We ran r²SCAN with a full core hole on an O atom (neighbours Zn at 1.87 Å (which has 3 O), Zn at 1.90 Å (4 O), In at 2.07 Å (4 O)) in low-density a-InGaZnO4 (ρ = 5.53 g/cm³) (quenched structure 8, no defects, broadening of 1 eV, energy axis shifted so the ZnO peak matches experiment) (remark: not checked against measurements; a learned potential made the glass) and found that its X-ray absorption cross-section σ at O K-edge peak 1 of 4 is 0.93 Mb, its O K-edge absorption cross section at the 2nd of 4 peaks is 0.79 Mb, its oxygen K-edge X-ray absorption cross section at peak 3 of 4 is 0.51 Mb and its O K-edge NEXAFS peak height (absolute cross section, 4th of 4 peaks) is 0.51 Mb.